Calculations on an O atom (neighbours Ga at 1.80 Å (which has 4 O), Zn at 1.92 Å (4 O), Zn at 1.94 Å (2 O); 2.68 Å from the defect) at an O vacancy (charge 0; the missing O was bonded to 1 Ga and 2 Zn; nearest metals Zn at 1.4 Å, Zn at 1.6 Å, Ga at 1.6 Å, Zn at 3.5 Å and Ga at 3.6 Å) in amorphous InGaZnO4 of low density (5.24 g/cm³) (1 eV broadening, energy scale calibrated to ZnO's measured peak) with r2SCAN with half a core hole (remark: such values missed their lab check; a learned potential made the glass) yield an O K-edge absorption onset at a cross section of 0.25 Mb of 531.89 eV, a centroid energy of the O K-edge absorption spectrum between 528 and 548 eV of 538.84 eV, an E_peak (O K-edge XAS, peak 1 of 2) of 534.4 eV and an O K-edge XAS peak position (peak 2 of 2) of 536.8 eV.